{"formula": "barium diazenide", "sg": "C2/c", "xc": "DFT-r2SCAN", "lowest optical phonon at the zone centre (negative if imaginary) [cm⁻¹]": 87.84}
{"formula": "Ag2SnF6", "sg": "P-31m", "case": "on the lattice of Na2SnF6", "xc": "SG4", "remark": "doubtful", "mean electronic relative permittivity": 3.207, "long-wavelength refractive index (mean over directions)": 1.791}
{"formula": "LiAgGa2S4", "sg": "I-42m", "xc": "DFT-PBEsol", "mean electronic relative permittivity": 6.092, "long-wavelength refractive index (mean over directions)": 2.468}
{"formula": "chromium monocarbide", "sg": "Cmcm", "xc": "PET-OMat-S (machine-learned potential)", "volume [Å³/atom]": 8.1}